First-principles data

compound; symmetry; functional; result
Sb3GaN4; P3m1; N12; bulk modulus 104 GPa
sodium cerium sulfide NaCeS2; R-3m; HSE06; largest spin moment on one atom 0.984 μB